{"formula": "gas-phase reaction Pt(PMe3)4 → Pt(PMe3)3 + PMe3", "xc": "a collision-limit estimate on PBE0-D3(BJ)", "remark": "not checked against measurements", "log10 of an upper bound on the high-pressure rate constant in s⁻¹ at 200 °C": 8.2, "log10 of an upper bound on the high-pressure rate constant in s⁻¹ at 300 °C": 10.4, "log10 of an upper bound on the high-pressure rate constant in s⁻¹ at 400 °C": 11.9}
{"formula": "nickel disilicide (NiSi2)", "sg": "#225", "case": "self-supporting film (orientation (100), thickness 2.87 nm), 21 atomic layers, symmetric Si termination", "xc": "RPBE on rescaled r2SCAN geometries", "remark": "this method missed its lab check on elements' work functions", "work function [eV]": 4.66}
{"formula": "otherwise H-saturated Si(001)(2×1)", "case": "reaction SiHCl(g) → SiHCl* (addition to dangling bonds; the Si atom bridges the two sites) at the two atoms of one dimer (bare Ge and bare Ge), surface cell area 2.36 nm²", "xc": "r2SCAN+rVV10", "TS bond distance Si-Ge, shorter of the two bonds formed in the reaction [Å]": 2.38, "TS bond distance Si-Ge, longer of the two bonds formed in the reaction [Å]": 2.96, "lower bound on the magnitude of the imaginary frequency at the transition state [1/cm]": 80}
{"formula": "free-standing (211) slab of antipolar orthorhombic (Pbca) Hf0.5Zr0.5O2 with 3 cation layers", "case": "Miller indices referred to a 10.0 × 5.2 × 5.1 Å cell, alternating Hf and Zr planes, clean surface", "xc": "r2SCAN+rVV10", "remark": "not checked against measurements", "average bond length of 2-fold coordinated surface O [Å]": 1.99, "average Bader charge on surface O atoms bonded to 2 cations [e]": -1.26, "average bond length of 3-fold coordinated surface O [Å]": 2.16, "average Bader charge on surface O atoms bonded to 3 cations [e]": -1.34, "average bond length of 4-fold coordinated surface O [Å]": 2.18, "average Bader charge on surface O atoms bonded to 4 cations [e]": -1.35}
{"formula": "the transition state of the gas-phase ligand exchange GeH4 + Al(CH3)3 → GeH3CH3 + AlH(CH3)2", "case": "singlet path", "xc": "ωB97X-D3(BJ)", "unsigned imaginary frequency νi [1/cm]": 364, "length of the additional Ge-Al bond between the two reactants [Å]": 2.70, "Ge–Al Mayer BO (additional inter-reactant bond)": 0.30, "Hirshfeld group charge Q of the atoms originating from the first reactant [e]": 0.03}
{"formula": "interstitial In in amorphous Al2O3", "case": "q = +3, midgap Fermi level, mean over the most stable site in each supercell", "xc": "HSE06 on r2SCAN geometries", "remark": "not checked against measurements; a learned potential made the glass", "solution energy relative to a free In atom [eV]": -0.67}
{"formula": "gas-phase reaction Ga(NiPr2)3 → Ga(NiPr2)2 + NiPr2", "xc": "a collision-limit estimate on r2SCAN-D4//PBE0-D3(BJ)", "remark": "not checked against measurements", "log10 of an upper bound on the high-pressure rate constant in s⁻¹ at 200 °C": -5.6, "log10 of an upper bound on the high-pressure rate constant in s⁻¹ at 300 °C": -0.9, "log10 of an upper bound on the high-pressure rate constant in s⁻¹ at 400 °C": 2.5}
{"formula": "(100) facet of body-centred cubic W with 3.7 O atoms per 100 Å² placed on it at random and then annealed", "case": "average of 2 samples, 161 Å² surface supercell", "xc": "PBEsol + spin-orbit coupling + Boltzmann transport", "remark": "the same calculation in r2SCAN missed its lab check; the bare face reconstructs in this cell", "1 - p (0 for a specular surface)": 0.722, "thickness-normalized surface resistivity contribution, Δρ·t per surface, thick film [μΩ cm nm]": 14.59}